Q: What does PBEsol give for Co3CuNi [Cm]?
A: The magnetization M is 1.1 Bohr magnetons per atom.

Q: What does PBEsol give for lanthanum substituting for calcium in Sr2CaTaO6 [P2_1/c] (1/4 substitution)?
A: The N(E) within ~0.4 eV of EF is 0.883 states/eV per atom.

Q: What does r2SCAN+D3(BJ)-ATM give for the (010) facet of Rh5Cu [C2/m] (7.5 Å thin film)?
A: The N(E) within ~0.2 eV of EF is 1.656 states/eV per atom.

Task: estimate the r2SCAN result for Sn2Ge3C [Cm].
Answer: N(E) within ~0.4 eV of EF 0.057 states/eV per atom

Q: What does HSE12 give for a thin (100)-oriented layer of Rb2NiH4 (thickness: approx. 9 Å, indexing: ordered cell, substitution: F for outermost H)?
A: The calculated min. direct gap is 4.171 eV.

Task: estimate the r2SCAN+D3(BJ) result for germanium substituting for gallium (site 4 of 7) in Ga7AlSe5S3 [P3m1] (1/21 substitution).
Answer: ΔE_sub 2.1 eV

Q: What does SevenNet-l3i5 (machine-learned potential) give for TiCoAs [Pnma]?
A: The Hill shear modulus is 54.69 GPa, the polycrystalline Young's modulus (Hill) is 146.1 GPa, the ν (Hill average) is 0.336, the longitudinal sound velocity vl (polycrystalline) is 5.480 km/s, the polycrystalline shear wave velocity is 2.725 km/s and the elastic Debye temperature θD is 380.9 K.

Q: What does r2SCAN give for palladium substituting for cobalt in ZrCo2BSi [I4mm] (1/10 substitution)?
A: The N(E) within ~0.4 eV of EF is 0.466 states/eV per atom.

Q: What does rVV10 give for a 2D sheet of Fe3GeTe2 [P6_3/mmc] (1 monolayer)?
A: The workfunction is 4.3 eV.

Q: What does r2SCAN+rVV10 give for FeGe5N6O3 [P1] (closely spaced impurity pair) (remark: doubtful: it includes the strain energy of another functional's geometry)?
A: The energy of the pair relative to the two isolated defects is -0.656 eV.

Q: What does r2SCAN+rVV10 give for the (110) surface of TaNi2Ga [Fm-3m] (10.4 Å film)?
A: The N(E) within ~0.2 eV of EF is 0.613 states/eV per atom.

Task: estimate the PBEsol result for Cs2MgCl4 [I4/mmm].
Answer: calculated min. direct gap 5.061 eV

Task: estimate the mTASK result for gallium substituting for tungsten in a sheet of WSeTe (6.25% Ga doping) (remark: doubtful).
Answer: workfunction 4.6 eV

Q: What does GAM give for Ta substituting for Hf in HfSb2 [I4/mcm] (1 in 8)?
A: The N(E) within ~0.4 eV of EF is 0.442 states/eV per atom.

Task: estimate the HSE06 result for selenium substituting for chlorine (site 1 of 2) in CsK2InCl6 [R3] (1/18 substitution).
Answer: cell length a 7.801 Å, c-axis lattice parameter 20.46 Å, mean shortest interatomic distance from the doping site 2.639 Å and ΔV_atom/V_atom 1.314 %

Task: estimate the r2SCAN result for the (100) surface of BaPd2Sb2 [P4/nmm] (7.1 Å film).
Answer: surface energy 0.7 J m⁻²